{"compound": "YClBr2", "space_group": "C2/m", "method": "PET-OMat-S+D3(BJ) (machine-learned potential)", "volume [Å3/atom]": 33.4}
{"compound": "Fe6MnPdB4", "space_group": "Amm2", "method": "HISS", "volume [Å3/atom]": 10.2}